We ran r2SCAN on YHfPd₄Al₂ (space group P6̄m2, #187) and found that its plasma energy ħω_p is 4.7 eV, its rms Fermi velocity is 0.52 ×10⁶ m/s, its N(E_F) for both spins is 0.56 per eV per atom, its λ_ep is 0.39, its transport e-ph coupling strength (λ_tr) is 0.41 and its median phonon energy weighted by α_tr²F(ω)/ω is 15 meV.
When Pr₂Ni₂In (space group P4/mbm, #127) is calculated with r2SCAN, the a-axis plasma energy is 3.3 eV and the Drude plasma energy ħω_p in the c direction is 4.2 eV.
When V3B4 (space group Immm) is calculated with r2SCAN, the plasma energy ħω_p is 5.0 eV, the rms Fermi velocity is 0.46 ×10⁶ m/s, the Allen–Dynes logarithmically averaged phonon energy is 43 meV, the λ-weighted rms phonon frequency √⟨ω²⟩ is 51 meV, the electron-phonon coupling constant λ times mean square phonon energy is 720 meV² and the phonon energy at which the cumulative electron-phonon coupling λ(ω) reaches half its total is 38 meV.
We ran r2SCAN on Sc₃Ru₂Pd (space group P4/mmm, #123) and found that its a-axis plasma energy is 4.7 eV and its Drude plasma energy ħω_p in the c direction is 5.0 eV.